Q: What does DFT (r2SCAN) give for the (11-26) C4 Si3 Ti1 surface (R3m) (remark: may be polar)?
A: The surface energy is 2.82 J/m2.

Task: estimate the DFT (r2SCAN) result for the (121) surface of YB2C (Pbam).
Answer: surface energy 1.71 J/m2

Task: estimate the DFT (r2SCAN) result for the (010) Cd2 Ge1 O6 Ti1 surface (P21/c).
Answer: surface energy 1.01 J/m2

Task: estimate the r2SCAN+rVV10 result for the (113) α-HgI2 surface (P42/nmc).
Answer: surface energy 0.22 J/m2

Q: What does DFT (r2SCAN) give for the (0001) surface of Ti2AsSe2 (R-3m)?
A: The surface energy is 0.05 J/m2.

Q: What does DFT (r2SCAN) give for the (111) Ir1 Sb1 Sn1 surface (F-43m)?
A: The surface energy is 0.59 J/m2.

Q: What does DFT (r2SCAN) give for the (11-20) Ag1 Au3 O8 Sc4 surface (R-3m)?
A: The surface energy is 1.09 J/m2.

Task: estimate the DFT (r2SCAN) result for the (001) Al1 Mg2 Ru1 surface (P4mm).
Answer: surface energy 0.67 J/m2

Q: What does DFT (r2SCAN) give for the (30-1) N6 Ta3 Zr1 surface (P21/m)?
A: The surface energy is 1.13 J/m2.

Q: What does DFT (r2SCAN) give for the (01-11) Ge1 Mg3 Nd6 Se14 surface (P3)?
A: The surface energy is 0.59 J/m2.

Task: estimate the r2SCAN+rVV10 result for the (110) surface of In2Ga4S9 (P-4n2) (remark: may be polar).
Answer: surface energy 0.54 J/m2

Q: What does r2SCAN+rVV10 give for the (20-1) La3 N1 Te3 surface (C2/m)?
A: The surface energy is 0.65 J/m2.

Q: What does DFT (r2SCAN) give for the (20-9) surface of Ti10O19 (C2/m)?
A: The surface energy is 0.88 J/m2.

Q: What does DFT (r2SCAN) give for the (101) Co2Si-type Ni2Ge surface (nonmagnetic calculation)?
A: The surface energy is 1.54 J/m2.

Task: estimate the DFT (r2SCAN) result for the (101) Nb1 O2 surface (I41/amd).
Answer: surface energy 0.94 J/m2

Q: What does DFT (r2SCAN) give for the (211) Co2CrGe Heusler alloy surface?
A: The surface energy is 2.44 J/m2.